First-principles data

* AlBNP (11-20) surface [P3m1], 9.5 Å thick film: BEEF-vdW (remark: doubtful: it includes the strain energy of another functional's geometry) surface energy 1.34 J/m2
* YNiAl<sub>2</sub> (100) surface [Cmmm], 6.2 Å thick film: HSE density of states within about 0.2 eV of the Fermi level 0.568 states/eV per atom
* Tl<sub>3</sub>In<sub>2</sub>I<sub>5</sub> [C2/m]: GGA-PBEsol (remark: without LO-TO splitting) highest zone-center phonon 77 cm-1
* SrAu<sub>4</sub>ZnIn [I-4m2]: GGA-PBEsol bulk modulus 97 GPa
* Nb<sub>2</sub>CoAl<sub>3</sub> [P6<sub>3</sub>/mmc]: GGA-PBEsol calculated band gap 0.00 eV
* Mg<sub>2</sub>HgSe<sub>3</sub> [Cc], Ag substitutional on Hg (AgHg), site fraction 1/6: GGA-PBEsol calculated widest gap near the Fermi level 1.157 eV, calculated gap between filled and empty levels 0.000 eV
* Ba2YCu4O8 [Cmmm]: PBEsol+DMFT largest lasting moment of a d shell in the paramagnet 0.486 μB, largest instantaneous moment of a d shell 0.904 μB
* orthorhombic YCuSnS3 [Ama2, #40], Co_Cu, 1 out of 6: optB88-vdW net spin moment of the cell 2 μB, largest spin moment on one atom 1.717 μB
* Ti3B4 [C2/m], Al substituting for B (3-fold site), 1 in 20: MACE-MPA-0 (machine-learned potential) substitution energy 4.25 eV
* La6YSe8 [I4/mmm], neutral Y-on-La antisite, 30-atom cell, from the pure elements: PET-OMat-S (machine-learned potential) formation energy 0.46 eV
* Hf<sub>6</sub>NiSe<sub>2</sub> (10-10) surface [P-62m], 6.3 Å thick film: PBEsol+DMFT largest lasting moment of a d shell in the paramagnet 0.064 μB, largest instantaneous moment of a d shell 1.086 μB, mass enhancement of the quasiparticles 1.019
* CdI2-type ZrTe<sub>2</sub>, Ca substitutional on Zr (CaZr), site fraction 1/9: vdW-DF-cx (remark: doubtful) density of states within about 0.4 eV of the Fermi level 0.310 states/eV per atom
* WAlO<sub>4</sub> [Cmmm], Lu substitutional on W (LuW), site fraction 1/4: DFT-LDA (remark: doubtful: the average over energy may be far from the value at the Fermi level itself, and can even change the other way) density of states within about 0.4 eV of the Fermi level 0.136 states/eV per atom
* MgAl2Se4 [P-42m], Ga substituting for Al, 1 in 8: GW (G0W0 from r2SCAN) calculated widest gap near the Fermi level 3.438 eV, calculated gap between filled and empty levels 3.438 eV
* Ti<sub>5</sub>Te<sub>4</sub> [I4/m], Mn substitutional on Ti (MnTi) (12-fold site), 6.67% Mn-doped: N12 density of states within about 0.4 eV of the Fermi level 0.805 states/eV per atom, spin polarisation near the Fermi level 4.60 %, net spin moment of the cell 1.551 μB, largest spin moment on one atom 2.097 μB
* Li<sub>3</sub>UO<sub>4</sub> (100) surface [I4/mmm], 6.7 Å thick film: PBEsol+U surface energy 0.74 J/m2
* MnTe [I-4m2]: r²SCAN largest spin moment on one atom 4.348 μB [lab value: MnTe (NiAs type, P63/mmc): ordered moment 5 μB (for Mn)]
* ScAgSe2 [P212121], (010) surface, 9.8 Å film: CHGNet 0.3.0 (machine-learned potential) surface energy 0.26 J/m2
* Al<sub>2</sub>SiTe [I-42d], Zn substitutional on Al (ZnAl), site fraction 1/16: r²SCAN lattice constant a 5.932 Å, lattice constant c 11.98 Å, mean distance from the doped site to its 4 nearest neighbours 2.578 Å, change in volume per atom -0.365 %
* Hf3ZrPt4Al2Bi2 [C2]: r²SCAN volume 21.1 Å³/atom
* ZrAuCu (100) surface [I4mm], 5.1 Å thick film: r²SCAN density of states within about 0.2 eV of the Fermi level 0.655 states/eV per atom
* tetragonal Cu2HgSnTe4 [I-42m, #121], Pt_Hg, 1 out of 4: HSE calculated gap between filled and empty levels 0.000 eV
* AuSb<sub>2</sub>S<sub>2</sub> [P2<sub>1</sub>/m], ultrathin sheet, 2L: DFT-LDA (remark: doubtful) work function 5.21 eV
* Ba3SrTa2O9 [P-3m1], Al substituting for Ta, 1 in 4: HISS calculated gap between filled and empty levels 2.636 eV, net spin moment of the cell 2 μB, largest spin moment on one atom 0.618 μB
* LuCo<sub>3</sub>B<sub>2</sub> [P6/mmm]: DFT-LDA density of states within about 0.4 eV of the Fermi level 0.603 states/eV per atom
* FePt<sub>2</sub> (001) surface [I4/mmm], 11.3 Å thick film: rVV10 work function 5.36 eV
* NbIrCuAl [F-43m], Sn substitutional on Al (SnAl), site fraction 1/8: HSE (remark: doubtful: it includes the strain energy of another functional's geometry) substitution energy 1.72 eV
* NaSrTa2O6 [Cmmm], neutral O vacancy (site 1 of 3), 30-atom cell: HSE density of states within about 0.4 eV of the Fermi level 0.173 states/eV per atom
* MgHfPtZn (110) surface [F-43m], 4.5 Å thick film: DFT-LDA (remark: doubtful: it includes the strain energy of another functional's geometry) surface energy 1.86 J/m2
* Mg<sub>2</sub>Rh<sub>3</sub>Si [Cmmm], neutral Si antisite on the Mg site (SiMg) (next to 2 Mg, 8 Rh and 4 Si), 36-atom host supercell: r²SCAN density of states within about 0.4 eV of the Fermi level 0.198 states/eV per atom
* TiFe<sub>2</sub>Rh [F-43m]: SCAN+rVV10 magnetic moment 1.23 μB/atom
* BaPdSn (110) surface [P2<sub>1</sub>3], 10.0 Å thick film: r2SCAN+SOC density of states within about 0.2 eV of the Fermi level 0.436 states/eV per atom